DFT results

## CrRu3 [Imm2, orthorhombic]
r2SCAN results
largest spin moment within a sphere: 2.42 μB

## NaReH2Cl8 [P-1, triclinic]
r²SCAN+rVV10 results
largest spin moment within a sphere: 1.20 μB

## Li2CoCrO4 [P2/m, monoclinic]
r²SCAN+U results
largest spin moment within a sphere: 2.39 μB

## LiMoO2 [C2/m]
r²SCAN+U results
largest spin moment within a sphere: 1.69 μB

## K3Mg2NiF9 [P-3m1]
r²SCAN+U results
largest spin moment within a sphere: 1.76 μB

## Ta2Nb5Co6 [R-3m, rhombohedral]
r2SCAN results
largest spin moment within a sphere: 1.13 μB

## ScMnNiP2 [I-4m2, tetragonal]
r2SCAN results
largest spin moment within a sphere: 2.68 μB

## Mn4B3 [Pnma]
r2SCAN results
largest spin moment within a sphere: 2.66 μB
best other order less best altermagnet: -34 meV per magnetic atom

## BaCoTe2O8 [C2/m]
r²SCAN+U results
largest spin moment within a sphere: 2.58 μB

## Sr2FeScAsO3 [P4/nmm, tetragonal]
r2SCAN results
largest spin moment within a sphere: 2.94 μB

## Nb2Co3Si Laves phase
r2SCAN results
largest spin moment within a sphere: 0.64 μB

## Rh2VAl [P4/mmm, tetragonal]
r2SCAN results
largest spin moment within a sphere: 1.04 μB

## Tl2PuO4 [C2/m, monoclinic]
r²SCAN+U results
largest spin moment within a sphere: 1.78 μB

## Fe3Rh3Ir2 [Pmmm, orthorhombic]
r2SCAN results
largest spin moment within a sphere: 3.32 μB

## K3Cu2CoF9 [P4/mmm, tetragonal]
r²SCAN+U results
largest spin moment within a sphere: 2.62 μB

## CaRuO4 [I4_1/amd, tetragonal]
r2SCAN results
largest spin moment within a sphere: 0.78 μB

## Hf2FeCo2 [Immm, orthorhombic]
r2SCAN results
largest spin moment within a sphere: 2.73 μB

## NiPt3Cu4 [Immm, orthorhombic]
r2SCAN results
largest spin moment within a sphere: 0.99 μB

## Mn2CrSe3S [Cm, monoclinic]
r2SCAN results
largest spin moment within a sphere: 4.08 μB

## KV3Si2O9 [P6_3/mmc, hexagonal]
r²SCAN+U results
largest spin moment within a sphere: 1.47 μB
best other order less best altermagnet: -2.9 meV per magnetic atom

## KNaEuNbO5 [P4/nmm, tetragonal]
r2SCAN results
largest spin moment within a sphere: 6.03 μB

## Sc2VMoO6 [R3, rhombohedral]
r²SCAN+U results
largest spin moment within a sphere: 1.69 μB

## AgMnOTe [P4/nmm]
r2SCAN results
largest spin moment within a sphere: 3.73 μB

## Sc6AgIn5 [Cmmm, orthorhombic]
r2SCAN results
largest spin moment within a sphere: 0.30 μB